Simulation summary

1. MnF2 (space group Pa-3): r²SCAN+U+rVV10 computed band gap 3.4 eV; vs expt.: MnF2 (rutile, P42/mnm): band gap 9.0 eV
2. LaPd5 (space group P6/mmm), (30-31) surface: r²SCAN work function 4.1 eV
3. ZnGaN2 (space group P3m1), ISPIN = 1: r²SCAN energy of formation -0.3 eV/atom
4. CuCoInO4 (space group P1): r²SCAN+U energy of formation -1.3 eV/atom
5. ZrTcO4 (space group I-4m2): r²SCAN computed band gap 1.3 eV
6. BaCaAu2As2 (space group Pnnm): r²SCAN bulk modulus 61 GPa
7. NiTi6N7 (space group R-3), (02-21) surface plane: r²SCAN surface energy 1.7 J/m2
8. NbFe4Si2 (space group P42/mnm): r²SCAN volume 13 Å³/atom